Calculated properties

1. rhombohedral K3Pm3ThSe8 in R-3m, No. 166: r2SCAN+rVV10 volume per atom 32.1 Å³/atom
2. calcite-type strontium carbonate: DFT (r2SCAN) r²SCAN energy gap without spin-orbit interaction 5.34 eV
3. Sr2ZnSn3 in Cm: DFT (r2SCAN) shortest Zn–Sn distance 2.62 Å, shortest Sn–Sn distance 2.88 Å, shortest Sr–Sn distance 3.32 Å
4. orthorhombic BaGa2B2O7 in Cmcm, No. 63: GW (G0W0 from r2SCAN) calculated VBM–CBM gap 7.11 eV
5. orthorhombic TlZnRhF6 in Imma, No. 74: hybrid DFT (HSE06) calculated VBM–CBM gap 3.63 eV
6. monoclinic Ta6S in C2/c, No. 15: DFT (r2SCAN) average interband ε₂ between 800 and 2500 nm 46
7. tetragonal BaIn2Sn2 in I4/mmm, No. 139: DFT (r2SCAN) Fermi-level density of states g(EF) in the presence of SOC 0.32 per eV per atom
8. tetragonal Mg2Rh5SnP2 in P4/mbm, No. 127: DFT (r2SCAN) Rh 4d orbital occupancy per atom 8.4, Rh 4d-band center vs. EF (occupied states) -3.21 eV, Sn 5s orbital occupancy per atom 1.4, Sn 5s-band center vs. EF (occupied states) -8.75 eV, Sn 5p orbital occupancy per atom 2.8, Sn 5p-band center vs. EF (occupied states) -4.03 eV
9. monoclinic C16H12K2O6 in P21/c, No. 14: hybrid DFT (HSE06) calculated VBM–CBM gap 4.70 eV
10. rhombohedral NaBa3RuO6 in R-3c, No. 167: r2SCAN shifted to the HSE06 gap no(589 nm) 2.23, nc(589 nm) 2.24
11. monoclinic C12H20O2 in P21, No. 4: r2SCAN+rVV10 energy separation ΔE to the next valence band 0.01 eV
12. orthorhombic VMoRhPt in Pmmm, No. 47: DFT (r2SCAN) formation energy from the elements -0.40 eV/atom